gaseous CH2tBu, name: neopentyl radical by B2GP-PLYP-D3(BJ)//ωB97X-D3(BJ) => electron affinity (adiabatic) 0.03 eV
gaseous IrClBr2, name: dibromochloroiridium by binary-encounter-Bethe (BEB) theory on Hartree-Fock orbitals with an ωB97M-V threshold (remark: not checked against measurements; Hartree-Fock's electronic state may differ from DFT's) => total electron-impact ionization cross section at the peak 15.0 Å², electron energy at the peak of the ionisation cross section 70 eV
Al,F-codoped t-HfO₂ (P42/nmc) with 12.5% Al on the cation sublattice and 6.25% F on the anion sublattice, relaxed lattice parameters and positions (zero stress), one Hf₂₈Al₄O₆₀F₄ SQS, no configurational averaging by DFT (r2SCAN) (remark: the same calculation in r2SCAN+rVV10 missed its lab check; a more distorted form of the stress-free polar phase is lower; the tetragonal cell is distorted, and is tetragonal only on average) => ΔE relative to the polar Pca2_1 phase -15.9 meV per formula unit
gas-phase oxidative addition of SiH₂Cl₂ to Rh(acac) to give Rh(SiH₂Cl)(acac)Cl, acac: acetylacetonate by ωB97M-V//ωB97X-D3(BJ) => Eckart-barrier tunneling enhancement factor at the highest saddle point of the singlet route at 100 °C 1, Eckart-barrier tunneling enhancement factor at the highest saddle point of the singlet route at 200 °C 1, Eckart-barrier tunneling enhancement factor at the highest saddle point of the singlet route at 300 °C 1, Eckart-barrier tunneling enhancement factor at the highest saddle point of the singlet route at 400 °C 1
CHC adsorbed on the Co/Si termination of CoSi₂(110) by RPBE//rev-vdW-DF2 (remark: the same calculation in rev-vdW-DF2 missed its lab check) => formation energy relative to CH₄(g) and H₂(g) 3.74 eV
the aqueous cleavage of the Ge-Ge bond of GeH(GeH3)2-GeH3 (a cluster model of germanium) by water, 3 further explicit waters, in pure water, direct path with no adduct by PBE0-D3(BJ)/SMD//B3LYP-D4 (remark: this method missed its lab check) => free energy of the pre-reaction complex with respect to the isolated reactants at 25 °C 16.7 kJ mol⁻¹, Gibbs energy of the first intermediate relative to the separated reactants (with the bond broken and a new group on the center, 25 °C) 163.3 kJ/mol, relative Gibbs energy ΔG of INT2 (bond cleaved, incoming group bound to the central atom, 25 °C, separated reactants as zero) 157.0 kJ mol⁻¹, Gibbs energy ΔG of the post-reactive complex relative to the reactants at infinite separation (25 °C) 52.7 kJ mol⁻¹
cubic strontium titanium trioxide (space group Pm3̄m), cubic perovskite structure, in tension along [111], other stresses relaxed by DFT (r2SCAN) (remark: in r2SCAN the structure is unstable, or nearly so, even before it's strained; run without spin, though a magnetic state lies lower at the highest stress) => ΔV/V0 at 1% tensile strain 0.5 %, ΔV/V0 at 2.5% tensile strain 1.3 %, ΔV/V0 at 5% tensile strain 2.7 %, ΔV/V0 at 7.5% tensile strain 4.1 %, ΔV/V0 at 10% tensile strain 5.6 %, ΔV/V0 at 12.5% tensile strain 7.1 %
cubic cadmium monosulfide (space group F4̄3m), interstitial titanium by DFT (r2SCAN) => dNN(Ti–S) at q = +4 2.29 angstrom, dNN(Ti–S) at q = +3 2.38 angstrom, dNN(Ti–S) at q = +2 2.48 angstrom
Al(CH₃)₂* + RuCl₄* → Al(CH₃)₂Cl* + RuCl₃* on RuAl(100) (Al termination) by optB88-vdW//rev-vdW-DF2 (remark: this method puts whole depositions too far uphill; a bond is so stretched that an adsorbate may be little more than its pieces) => reaction energy E_rxn, non-interacting separate adsorbates -0.80 eV
initially bare amorphous HfO2, after replacing 5.0 O per nm² by 2 Br each, reaction O(surface) + 2 HBr(g) → 2 Br(surface) + H2O(g), 1.20 nm² cell by r2SCAN+rVV10 (remark: not checked against measurements; a rebuilt layer, which a real surface needn't reach; one patch of a glass that a learned potential made) => mean reaction energy between zero coverage and this coverage -1.35 eV, coverage-averaged reaction energy, 2.5 nm⁻² → this coverage -0.65 eV
3C-gallium monophosphide, gallium–phosphorus divacancy, charge -3, spin 1/2, about Cs symmetry, nucleus: P with 4 Ga at 2.36 to 2.37 Å, 6.03 Å from the atom with the most spin, mean of 2 alike by DD-PBE0 on HSE06 geometries (remark: the isotropic part lacks core polarization) => isotropic ³¹P hyperfine coupling constant 66.8 MHz, ³¹P anisotropic hyperfine coupling constant b (A∥ = a + 2b) 4.59 MHz
RuO(PhEt) adsorbed on Ru(10-15), PhEt: ethylbenzene by rev-vdW-DF2 => shortest bond between an Ru atom of the adsorbate and an Ru atom of the surface 2.44 angstrom, nearest surface Ru distance from adsorbate C 2.15 angstrom, nearest surface Ru distance from adsorbate O 1.99 angstrom, longest C-C bond length in the adsorbate 1.53 angstrom, d_max(Ru-C) within the adsorbate 2.27 angstrom, Ru–O bond length in the adsorbate 1.98 angstrom
AlN(0001) with NH₃ adsorbed on a quarter of the first-layer Al atoms and NH₂ on all the others, C atom (in C5HF6O2, which has no bond to the surface; bonded to H and 2 C) of reacted hexafluoroacetylacetone (enol) (split into C5HF6O2 (with no bond to the surface) and H (on N)), 1.00 nm⁻² coverage by r2SCAN ΔSCF on r2SCAN+rVV10 geometries (remark: not checked against measurements; the slab has an unscreened polarization field; other products may be lower) => C 1s binding energy shift vs. C bound to H and 2 C in gaseous hexafluoroacetylacetone -3.67 eV, initial-state part of the C 1s shift (relative to C bonded to H and 2 C in gaseous Hhfac) -2.55 eV, final-state (screening) part of the C 1s shift (relative to C bonded to H and 2 C in gaseous Hhfac) -1.12 eV
hexagonal gallium mononitride, substitutional germanium impurity at the gallium site next to interstitial hydrogen, total magnetization (μB): 0 for q = +2, 1 for q = +1, metastable minimum for q = +2 by hybrid DFT (HSE06) (remark: one charge is never the lowest (negative U); the pair isn't bound at some charges) => ΔQ (+2/+1) 5.39 amu^½ Å, maximum ionic displacement between the +2 and +1 charge states 0.54 angstrom
Si–O bond cleavage in SiF₃-OSiF₃ (a cluster model of SiO₂) by OH⁻ in aqueous solution, 3 added explicit waters, c(etchant) = 1 mol/L, along the associative path by PBE0-D3(BJ)/SMD//B3LYP-D4 (remark: this method missed its lab check) => free energy of the pre-reaction complex with respect to the isolated reactants at 25 °C 50.1 kJ mol⁻¹, free energy of the adduct intermediate relative to the isolated reactants at 25 °C -92.1 kJ mol⁻¹, ΔG‡(TS2) with respect to the separated reactants for Si–O bond scission at 25 °C -48.4 kJ mol⁻¹, Gibbs energy ΔG of the post-reactive complex relative to the reactants at infinite separation (25 °C) -89.7 kJ mol⁻¹
4H-carborundum, substitutional chlorine impurity at the carbon site next to a vacancy on the silicon sublattice, 4H polytype, charge 0, spin 1/2, on the hexagonal site of C and the quasi-cubic site of Si, about C1 symmetry, nucleus: C with 4 Si at 1.88 to 1.90 Å, 2.91 Å from the atom with the most spin by PBEsol on HSE06 geometries => ¹³C isotropic hyperfine parameter a_iso 10.9 MHz, ¹³C anisotropic hyperfine parameter b (A∥ = a + 2b) 6.37 MHz, N↑ − N↓ in the atom's Voronoi cell 0.056 electrons